At the r2SCAN+rVV10 level, CoSrGe (space group P4/nmm, No. 129) shows a crystal density of 5.06 g/cm3, an E_hull (compound itself excluded from the hull) of 136 meV atom⁻¹, an atomisation energy per atom of 4.02 eV/atom and an electronic density of states at the Fermi level N(E_F) of 0.55 per eV per atom.
At the r2SCAN level, NbPbS2 (space group P-6m2, No. 187) shows a crystal density of 7.03 g/cm3, an E_hull (compound itself excluded from the hull) of 27 meV atom⁻¹, an atomisation energy per atom of 4.81 eV/atom and an electronic density of states at the Fermi level N(E_F) of 0.32 per eV per atom.
According to r2SCAN, NbZrS6 (space group Pm, No. 6) has a crystal density of 3.78 g/cm3, an E_hull (compound itself excluded from the hull) of 44 meV atom⁻¹, an atomisation energy per atom of 4.87 eV/atom and an electronic density of states at the Fermi level N(E_F) of 0.25 per eV per atom.
According to r2SCAN, NaMnCdGe2 (space group P21/m) has a crystal density of 5.26 g/cm3, an E_hull (compound itself excluded from the hull) of 71 meV atom⁻¹, an atomisation energy per atom of 2.71 eV/atom and an electronic density of states at the Fermi level N(E_F) of 0.25 per eV per atom.
According to r2SCAN, Li3PdH4 (space group Pm-3m) has a crystal density of 3.58 g/cm3, an E_hull (compound itself excluded from the hull) of 13 meV atom⁻¹, an atomisation energy per atom of 2.69 eV/atom and an electronic density of states at the Fermi level N(E_F) of 0.08 per eV per atom.
According to r2SCAN, Zn2La (space group Imma, No. 74) has a crystal density of 6.75 g/cm3, an E_hull (compound itself excluded from the hull) of -47 meV atom⁻¹, an atomisation energy per atom of 2.69 eV/atom and an electronic density of states at the Fermi level N(E_F) of 0.87 per eV per atom.
At the r2SCAN level, strontium metaniobate (space group R3, No. 146) shows a crystal density of 4.93 g/cm3, an E_hull (compound itself excluded from the hull) of 76 meV atom⁻¹ and an atomisation energy per atom of 6.58 eV/atom. Experiment gives SrNb2O6 (monoclinic, P21/c) a density of 5.11 g/cm³ (298 K).
According to r2SCAN, ScHg2NaO4 (space group P2/m, No. 10) has a crystal density of 7.49 g/cm3, an E_hull (compound itself excluded from the hull) of 22 meV atom⁻¹ and an atomisation energy per atom of 3.91 eV/atom.
According to r2SCAN, Cu2PdH2 (space group P-3m1, No. 164) has a crystal density of 8.85 g/cm3, an E_hull (compound itself excluded from the hull) of 150 meV atom⁻¹ and an electronic density of states at the Fermi level N(E_F) of 0.22 per eV per atom.
At the PBE level, Sn2Tl2Se3 (space group R-3m, No. 166) shows a crystal density of 6.75 g/cm3, an E_hull (compound itself excluded from the hull) of 4 meV atom⁻¹, an atomisation energy per atom of 3.01 eV/atom and an electronic density of states at the Fermi level N(E_F) of 0.02 per eV per atom.
At the r2SCAN level, 2H-TaLiSe2 shows a crystal density of 7.97 g/cm3, an E_hull (compound itself excluded from the hull) of -7 meV atom⁻¹ and an atomisation energy per atom of 4.80 eV/atom.
At the r2SCAN level, RhYP (space group P63/mmc, No. 194) shows a crystal density of 6.65 g/cm3, an E_hull (compound itself excluded from the hull) of 37 meV atom⁻¹, an atomisation energy per atom of 5.69 eV/atom and an electronic density of states at the Fermi level N(E_F) of 0.58 per eV per atom.
According to r2SCAN, LiThCuP2 (space group P-3m1) has a crystal density of 6.28 g/cm3, an E_hull (compound itself excluded from the hull) of 21 meV atom⁻¹ and an atomisation energy per atom of 4.68 eV/atom.
According to PBEsol, Be3PdNi2 (space group P4/mmm, No. 123) has a crystal density of 7.37 g/cm3 and an electronic density of states at the Fermi level N(E_F) of 0.31 per eV per atom.
According to r2SCAN, Sc2CdS4 (space group Fd-3m, No. 227) has a crystal density of 3.51 g/cm3, an E_hull (compound itself excluded from the hull) of -22 meV atom⁻¹ and an atomisation energy per atom of 4.81 eV/atom.
At the PBEsol level, Ni2SrGe2 (space group I4/mmm, No. 139) shows a crystal density of 6.73 g/cm3 and an electronic density of states at the Fermi level N(E_F) of 0.65 per eV per atom.
According to r2SCAN+U, lithium cobaltate (space group P-3m1, No. 164) has a crystal density of 5.01 g/cm3 and an E_hull (compound itself excluded from the hull) of 46 meV atom⁻¹. Experiment gives LiCoO2 (layered rhombohedral, R-3m) a density of 5.05 g/cm³.
According to PBE, MoRuSn3O4 (space group R3m, No. 160) has a crystal density of 6.52 g/cm3, an E_hull (compound itself excluded from the hull) of 120 meV atom⁻¹ and an atomisation energy per atom of 5.03 eV/atom.
At the r2SCAN+rVV10 level, YSr3SbTe3 (space group P4/mmm, No. 123) shows a crystal density of 5.10 g/cm3, an E_hull (compound itself excluded from the hull) of 69 meV atom⁻¹ and an atomisation energy per atom of 4.37 eV/atom.
At the r2SCAN level, LuPd3 (space group Pm-3m) shows a crystal density of 12.36 g/cm3, an E_hull (compound itself excluded from the hull) of -156 meV atom⁻¹, an atomisation energy per atom of 5.08 eV/atom and an electronic density of states at the Fermi level N(E_F) of 0.50 per eV per atom.
According to r2SCAN, AlPtGe (space group F-43m, No. 216) has a crystal density of 9.40 g/cm3, an E_hull (compound itself excluded from the hull) of 55 meV atom⁻¹, an atomisation energy per atom of 5.07 eV/atom and an electronic density of states at the Fermi level N(E_F) of 0.34 per eV per atom.
According to r2SCAN, NBT (space group I4mm, No. 107) has a crystal density of 5.57 g/cm3 and an atomisation energy per atom of 5.62 eV/atom. Measurements on Na0.5Bi0.5TiO3 (alloy, rhombohedral perovskite, R3c) find a density of 6.01 g/cm³ (ceramic, X-ray density, powder XRD Rietveld).
At the r2SCAN level, K2Ge (space group I4/mcm, No. 140) (no spin) shows a crystal density of 2.19 g/cm3, an atomisation energy per atom of 1.78 eV/atom and an electronic density of states at the Fermi level N(E_F) of 0.402 per eV per atom.
At the r2SCAN+rVV10 level, palladium selenite (space group C2/m, No. 12) shows a crystal density of 5.34 g/cm3, an E_hull (compound itself excluded from the hull) of 7 meV atom⁻¹ and an atomisation energy per atom of 3.84 eV/atom.
At the r2SCAN level, CuLa2KTeS3 (space group Cmcm, No. 63) shows a crystal density of 4.35 g/cm3, an E_hull (compound itself excluded from the hull) of 35 meV atom⁻¹ and an atomisation energy per atom of 4.78 eV/atom.
According to r2SCAN, scandium pyrogermanate (space group P41212, No. 92) has a crystal density of 4.54 g/cm3, an E_hull (compound itself excluded from the hull) of 26 meV atom⁻¹ and an atomisation energy per atom of 5.99 eV/atom.
According to r2SCAN, trigonal dititanium carbide (space group R-3m, No. 166) has a crystal density of 4.52 g/cm3, an E_hull (compound itself excluded from the hull) of 21 meV atom⁻¹, an atomisation energy per atom of 6.39 eV/atom and an electronic density of states at the Fermi level N(E_F) of 0.67 per eV per atom.
According to r2SCAN, YCu2 (space group Imma) has a crystal density of 6.78 g/cm3, an E_hull (compound itself excluded from the hull) of -16 meV atom⁻¹, an atomisation energy per atom of 4.21 eV/atom and an electronic density of states at the Fermi level N(E_F) of 0.61 per eV per atom.
At the r2SCAN level, MnHfB4 (space group P6/mmm, No. 191) shows a crystal density of 8.63 g/cm3, an E_hull (compound itself excluded from the hull) of 22 meV atom⁻¹, an atomisation energy per atom of 6.41 eV/atom and an electronic density of states at the Fermi level N(E_F) of 0.09 per eV per atom.
According to r2SCAN, GaMgTh (space group P-62m, No. 189) has a crystal density of 7.48 g/cm3, an E_hull (compound itself excluded from the hull) of 48 meV atom⁻¹, an atomisation energy per atom of 3.89 eV/atom and an electronic density of states at the Fermi level N(E_F) of 0.78 per eV per atom.
According to r2SCAN+U, lithium hexafluorovanadate(III) (space group C2/m, No. 12) has a crystal density of 2.98 g/cm3 and an E_hull (compound itself excluded from the hull) of 33 meV atom⁻¹.
At the r2SCAN+rVV10 level, Au3BaRb2Sb3 (space group P63/mcm, No. 193) shows a crystal density of 7.24 g/cm3, an E_hull (compound itself excluded from the hull) of 44 meV atom⁻¹, an atomisation energy per atom of 3.25 eV/atom and an electronic density of states at the Fermi level N(E_F) of 0.47 per eV per atom.